DFT results

- LaAuCuGa2 (P4/nmm), (110) surface, 8.7 Å film: LDA (remark: doubtful: it includes the strain energy of another functional's geometry) surface formation energy 1.29 J m-2
- (11-20) Sb4Te3 surface (R-3m), 10.8 Å thick film: rev-vdW-DF2 (remark: doubtful: it includes the strain energy of another functional's geometry) surface formation energy 0.56 J m-2